Computed values

Compound, Case, Method, Remark, Result
α-cristobalite SiO2(101) with 4.9 single silanols per nm², "reaction O-HfCl3* + H2O + H2O → O-HfCl2(OH)* + HCl + H2O (co-reactant's ligand exchange; following O-H* + HfCl4 → O-HfCl3* + HCl; the grafted Hf is bonded to one O and one OH of the surface), 1.63 nm² cell", RPBE//r2SCAN+rVV10, not checked against measurements, "coadsorption energy of the two molecules prior to reaction (negative when bound) -0.86 eV; energy change on going from the separated reactants to the separated products 0.23 eV; reaction energy to the adsorbed product state, referenced to the separated reactants, before desorption -0.05 eV; desorption energy E_des of both volatile products 0.28 eV"
Si(100)-(2×1) passivated with one H per dimer atom (two per dimer), "etch step (*Si)SiF3 + HF(g) + H2O(g) → *SiH + H2O(g) + SiF4(g) (HF breaking the last Si-Si back bond, with H2O as the proton's relay; once the site has reacted with 2 HF), 1.18 nm² surface cell", rev-vdW-DF2//r2SCAN+rVV10, not checked against measurements, "coadsorption energy of the two molecules before reaction (negative = bound) -0.75 eV; energy change of reaction, separated reactants to products after desorption -1.37 eV; reaction energy to the adsorbed products, referenced to the separated reactants, excluding desorption -1.80 eV; desorption energy (E_des) of both product molecules 0.43 eV"
β-Si3N4(0001) with 6.0 NH2 and 6.0 NH per nm², "etch step (*N)2(*NH)Si(NH2) + HF(g) + NH3(g) → (*N)(*NH)SiF(NH2) + *NH + NH3(g) (HF breaking the Si-N back bond (to *N), with NH3 as the proton's relay), 1.50 nm² cell", HSE06-D3(BJ)//r2SCAN+rVV10, not checked against measurements, coadsorption energy of the two molecules before reaction (negative = bound) -1.17 eV